karrooite (MgTi2O5) in Cmcm, (001) surface, 15.0 Å film / PW91 (remark: doubtful: it includes the strain energy of another functional's geometry) / surface energy 1.08 J/m2